Computed values

PBE gives an In_{Ir} center in TiIrO4 in Cmmm (1 in 4) a D(E) averaged from about 0.4 eV below to about 0.4 eV above E_F of 0.360 states/eV per atom.
PBEsol gives a neutral V_{Al} center in S phase (MgCuAl2) (32-atom cell) a D(E) averaged from about 0.4 eV below to about 0.4 eV above E_F of 0.309 states/eV per atom.
PBE predicts that a neutral V_{S} center (site 1 of 5) in Cu6SeS5 in P3m1 (36-atom cell) has a D(E) averaged from about 0.4 eV below to about 0.4 eV above E_F of 0.406 states/eV per atom.
BLYP predicts that a vanadium-on-Hf substitution (next to 1 C and 2 N) in Hf4CN in Cmmm (12.5% V) has a D(E) averaged from about 0.4 eV below to about 0.4 eV above E_F of 0.507 states/eV per atom.
PBEsol gives Al2Bi2Te3 in R-3m a D(E) averaged from about 0.4 eV below to about 0.4 eV above E_F of 0.279 states/eV per atom.
r2SCAN predicts that Mn2FeCo3P3 in Amm2 (remark: doubtful: the average over energy may be far from the value at the Fermi level itself, and can even change the other way) has a D(E) averaged from about 0.4 eV below to about 0.4 eV above E_F of 0.400 states/eV per atom and a near-E_F spin polarization of -41.99 %.
PBE gives a neutral N-on-P antisite in GaAlNP in R3m (52-atom cell) a D(E) averaged from about 0.4 eV below to about 0.4 eV above E_F of 0.147 states/eV per atom.
PBE predicts that a neutral O interstitial in NiAs-type SnCu in P63/mmc (32-atom cell) has a D(E) averaged from about 0.4 eV below to about 0.4 eV above E_F of 0.305 states/eV per atom.
r2SCAN predicts that a neutral V_{Cu} center in Ag3CuNi2Sn2 in Amm2 (32-atom cell) has a D(E) averaged from about 0.4 eV below to about 0.4 eV above E_F of 0.476 states/eV per atom.
LDA gives a neutral Pd_{Pt} center in L10 PtPd (under -0.5% of biaxial strain in the (001) plane, 32-atom cell) (remark: doubtful) a D(E) averaged from about 0.4 eV below to about 0.4 eV above E_F of 1.499 states/eV per atom.
PBEsol predicts that a Se_{C} center (next to 6 Ti) in TiVRuC in P-3m1 (1 in 8) has a D(E) averaged from about 0.4 eV below to about 0.4 eV above E_F of 0.712 states/eV per atom.
PBEsol gives an Al_{Ge} center in GeSi3C3Sn in P3m1 (1 in 4) a D(E) averaged from about 0.4 eV below to about 0.4 eV above E_F of 0.166 states/eV per atom.
LDA predicts that a Re_{Ta} center in TaMoS4 in P-3m1 (1 in 6) has a D(E) averaged from about 0.4 eV below to about 0.4 eV above E_F of 0.254 states/eV per atom.
r2SCAN gives a neutral Mg_{i} center in CaMg14Nb in P-6m2 (48-atom cell) a D(E) averaged from about 0.4 eV below to about 0.4 eV above E_F of 0.523 states/eV per atom.
PBEsol predicts that GeSiCSn in R3m has a D(E) averaged from about 0.4 eV below to about 0.4 eV above E_F of 0.056 states/eV per atom.
PBE gives Pt in Fm-3m (remark: doubtful) a D(E) averaged from about 0.4 eV below to about 0.4 eV above E_F of 1.564 states/eV per atom.